Computed values

r2SCAN molecular dynamics run on initially clean Ge(100)-p(2×2) (asymmetric dimers) with 12.5 Br/nm² added, recoil ejection of GeBr2 from the surface, 3.29 eV of recoil energy imparted along the outward normal to the entire GeBr2 moiety, attached via 2 Ge–Ge bonds with its Ge lying 1.57 Å beneath the topmost atom, 1.28 nm² simulation cell, 0 K, single run finished: rise of the GeBr2 (at 410.79 fs) = 3.52 Å, rise of the GeBr2 (at 500.79 fs) = 4.02 Å, rise of the GeBr2 (at 590.79 fs) = 4.50 Å, rise of the GeBr2 (at 686.79 fs) = 5.01 Å